Simulation summary

According to r²SCAN, Y3Cu3Sb4 [I-43d, #220] has a magnetic moment of 0.00 μB per atom.
According to vdW-DF3-opt2, alpha-GeSe has a density of 5.41 g/cm³ and an energy above competing phases of 8 meV/atom. Experiment gives GeSe (Pnma) a density of 5.6 g/cm³.
According to RPBE, the (111) IrPt6CuSi4 surface [P-43m, #215] has an adsorption energy of C by RPBE of 3.14 eV, an adsorption energy of O by RPBE of 0.29 eV and an adsorption energy of C less that of O by RPBE of 2.85 eV.
According to the study of adsorption in BEEF-vdW (on RPBE's structures), the (010) NbGaGe surface [Cmcm, #63] (slab: large) has a spread of the adsorption energy of H over BEEF-vdW's ensemble of 0.06 eV, a spread of the adsorption energy of N over BEEF-vdW's ensemble of 0.17 eV and a spread of the adsorption energy of H less that of N over BEEF-vdW's ensemble of 0.14 eV.